First-principles data

## oxygen vacancy near the interface of (0001)-oriented GaN with Al$_{2}$O$_{3}$, 1.7 Å into amorphous Al$_{2}$O$_{3}$ from interface 2 (N face, (000$\bar{1}$), of GaN), site bonded to 3 Al, E$_{F}$ at the GaN VBM, relative to O$_{2}$ molecules
DFT-HSE06 results
remark: one site in one model; a lower structure may be missing; not checked against measurements
E$_{f}$ (q = +2): 1.53 eV